Y2RhNiAl (#44), (100) face, thickness t = 8.2 Å
functional: DFT-r2SCAN
surface energy: 1.49 J/m²

PtNi3Al6 (#156)
functional: DFT-HSE06
calculated band gap: 0.00 eV

ordered In0.4Al0.6P0.4As0.6 (#5), (100) face, thickness t = 4.5 Å
functional: r2SCAN+SOC
electron affinity: 4.68 eV

MgAgF4 (P21/c), neutral F vacancy (3-fold site), 24-atom cell
functional: DFT-r2SCAN
mean outward shift of the defect site's first shell of neighbours: -0.042 Å
largest shift of a host atom: 0.659 Å